First-principles data

Y2HfTi3Ir4 (space group C222), +1.6% uniaxial strain along [100] by GGA-PBEsol -> lowest optical-branch frequency at the BZ center (negative for an imaginary mode) 62.81 cm-1
BaSrCa2O2S2 (space group P3m1) by GGA-PBEsol -> lowest optical-branch frequency at the BZ center (negative for an imaginary mode) 52.53 cm-1
chalcopyrite beryllium silicon nitride, at 5 GPa by GGA-PBEsol -> lowest optical-branch frequency at the BZ center (negative for an imaginary mode) 429.3 cm-1, average lattice thermal conductivity at 300 K 216.8 W/mK, 300 K lattice thermal conductivity (LTC) transverse to the c axis 206.4 W/mK, κ$_{ph}$ ∥ c at 300 K 237.5 W/mK, isotopically pure lattice thermal conductivity κ$_{pure}$ at 300 K, averaged over x, y and z 228.4 W/mK
intermetallic TiCoNiAl (space group F$\bar{4}$3m, #216) by GGA-PBEsol -> lowest optical-branch frequency at the BZ center (negative for an imaginary mode) 156.8 cm-1
intermetallic Ru$_3$AgCu$_2$ (space group P4/mmm, #123) by HSE -> lowest optical-branch frequency at the BZ center (negative for an imaginary mode) 69.99 cm-1
Hf$_2$TiS$_5$Se (space group Cm, #8), +1.5% uniaxial strain along [100] by PET-OMAD-S+D3(BJ) (machine-learned potential) -> lowest optical-branch frequency at the BZ center (negative for an imaginary mode) 57.35 cm-1
SrAl2O4 (space group C2), +1.5% biaxial strain in the (010) plane by r²SCAN -> lowest optical-branch frequency at the BZ center (negative for an imaginary mode) 77.63 cm-1, mean high-frequency relative permittivity 2.742, directionally averaged long-wavelength refractive index 1.656 [experimental value: unstrained SrAl2O4 (P21): refractive index 1.663 (at 589 nm, greatest principal value)]
intermetallic MgRh$_2$In (space group Fm$\bar{3}$m, #225) by SG4 -> lowest optical-branch frequency at the BZ center (negative for an imaginary mode) 168.0 cm-1
lanthanum copper indium oxide (LaCu$_2$InO$_4$) (space group P$\bar{3}$m1, #164), +3% biaxial strain in the (0001) plane, other dimensions held by GGA-PBEsol -> lowest optical-branch frequency at the BZ center (negative for an imaginary mode) 35.58 cm-1
intermetallic Y$_3$Ru$_2$Ni (space group P4/mmm, #123), -1% biaxial strain in the (110) plane by HSE -> lowest optical-branch frequency at the BZ center (negative for an imaginary mode) 61.68 cm-1
indium hafnium nitride (In$_2$HfN$_3$) (space group P$\bar{3}$m1, #164) by GGA-PBEsol -> lowest optical-branch frequency at the BZ center (negative for an imaginary mode) 67.32 cm-1
Cs2TiSe3 (space group Cmcm) by HSE -> lowest optical-branch frequency at the BZ center (negative for an imaginary mode) 28.64 cm-1
L12 Pd3Sn (space group Pm-3m), +1.5% biaxial strain in the (111) plane, other dimensions held by GGA-PBEsol -> lowest optical-branch frequency at the BZ center (negative for an imaginary mode) 102.5 cm-1
ordered La$_3$As$_{1.5}$P$_{0.5}$ (space group Cm, #8), +1.5% uniaxial strain along [100], other dimensions held by SevenNet-0 (machine-learned potential) -> lowest optical-branch frequency at the BZ center (negative for an imaginary mode) 51.30 cm-1
intermetallic Pd$_2$CuSn (space group I4/mmm, #139), -4.5% biaxial strain in the (010) plane by r²SCAN -> lowest optical-branch frequency at the BZ center (negative for an imaginary mode) 100.4 cm-1
intermetallic Co$_2$NiAl$_3$ (space group C2/m, #12), -4.5% biaxial strain in the (001) plane, other dimensions held by HSE -> lowest optical-branch frequency at the BZ center (negative for an imaginary mode) 205.9 cm-1
ordered Mg$_{0.8}$Zn$_{0.2}$O (space group I4/m, #87), +1% biaxial strain in the (100) plane by GGA-PBEsol -> lowest optical-branch frequency at the BZ center (negative for an imaginary mode) 183.5 cm-1, average lattice thermal conductivity at 300 K 15.22 W/mK, 300 K lattice thermal conductivity (LTC) transverse to the c axis 15.24 W/mK, κ$_{ph}$ ∥ c at 300 K 15.19 W/mK, isotopically pure lattice thermal conductivity κ$_{pure}$ at 300 K, averaged over x, y and z 15.63 W/mK
L12 TaRh$_3$ (space group Pm$\bar{3}$m, #221), -2.4% uniaxial strain along [110] by HSE -> lowest optical-branch frequency at the BZ center (negative for an imaginary mode) 124.7 cm-1
Pb₄SSeTe₂ (space group R3m), at 3 GPa by GGA-PBEsol -> lowest optical-branch frequency at the BZ center (negative for an imaginary mode) 43.31 cm-1
ordered Sn$_{0.75}$Si$_{0.25}$O$_2$ (space group Immm, #71) by r²SCAN -> lowest optical-branch frequency at the BZ center (negative for an imaginary mode) 107.1 cm-1, average lattice thermal conductivity at 300 K 18.03 W/mK, isotopically pure lattice thermal conductivity κ$_{pure}$ at 300 K, averaged over x, y and z 18.55 W/mK
InGa4P5 (space group R3m) by HSE -> lowest optical-branch frequency at the BZ center (negative for an imaginary mode) 51.03 cm-1
α-diplatinum silicide, +1.2% biaxial strain in the (100) plane by HSE -> lowest optical-branch frequency at the BZ center (negative for an imaginary mode) 132.2 cm-1
intermetallic Ta$_5$Cu (space group Cmmm, #65) by HSE -> lowest optical-branch frequency at the BZ center (negative for an imaginary mode) 78.78 cm-1
ordered Sn$_{0.5}$Ge$_{1.5}$O$_3$ (space group R3, #146), at 1 GPa by optB88-vdW -> lowest optical-branch frequency at the BZ center (negative for an imaginary mode) 125.9 cm-1